Calculated properties

Crystal & System & Method & Remark & Result \\
\hline
α-cristobalite SiO$_2$(101) with a single-silanol density of 4.9 × 10^14 cm⁻² & etch step (*O)2(*S)SiF + HF(g) + HF(g) → (*O)(*S)SiF2 + *OH + HF(g) (HF breaking the Si-O back bond, with a second HF as the proton's relay; S in place of one of the site's O neighbours), lateral cell area of 1.63 nm² & rev-vdW-DF2//r2SCAN+rVV10 & not checked against measurements; a better way to the gas may need less & desorption energy of the gaseous reaction product 0.59 eV \\
the aqueous cleavage of the Si-H bond of SiH(SiH3)2-H (a cluster model of silicon) by acid hydrolysis with H3O⁺ & 3 further explicit waters, etchant at 1 mol/L, direct path with no adduct & LC-ωPBE-D3(BJ)/SMD//B3LYP-D4 & this method missed its lab check; probably too high, as the hydronium must stay beside the bond & G(reactant complex) − G(separated reactants) at 25 °C 32.3 kJ mol⁻¹; G(TS) − ΣG(isolated reactants) at 25 °C for Si–O formation and Si–H scission with transfer of 2 H 139.4 kJ mol⁻¹; ΔG$_{PC}$ relative to isolated reactants (T = 25 °C) 4.3 kJ mol⁻¹ \\